Simulation summary

- vacancy on the Si site near the SiO2-on-4H-SiC(11-20) interface, 2.3 Å into the 4H-SiC from interface 1, at a site bonded to 4 C: r²SCAN (remark: one site in one model; the defect moves or rebonds away from this site; its rebonding leaves an atom further out short of a bond; a broken-symmetry spin state; the same calculation in HSE06 missed its lab check) Fermi level above the 4H-SiC VBM at which charge states +1 and 0 have equal formation energy 1.49 eV